Computed values

[r2SCAN] amorphous InGaZnO4 generated with a cooling rate of 270 K/ps, Zn atom (bonded to 4 O; 2.62 Å from the defect) at interstitial H (charge +1; as a hydroxyl; nearest metals Ga at 2.4 Å, Zn at 2.5 Å, Zn at 2.6 Å, In at 2.9 Å and Zn at 2.9 Å) (remark: not checked against measurements; a learned potential made the glass; includes a lasting rearrangement of the glass; without the cell's charged background, about 0.2 eV higher per unit of positive charge; with the core hole its sign may differ): initial-state Zn 1s core-level binding energy shift relative to the Zn average in the defect-free film = 0.23 eV, change in the atom's initial-state Zn 1s binding energy on introducing the defect = 0.00 eV